1. HfSi contact on Si(110), with interfacial Ga: r²SCAN with HSE06 band edges (remark: this method failed its lab check) electron barrier 0.33 eV, hole barrier 0.78 eV
2. amorphous SiO2/largely crystalline HfO2 with an oxide layer of 50% Ca and 50% La: r²SCAN with HSE06's opening (remark: a learned potential made the glass) theoretical slab gap 4.967 eV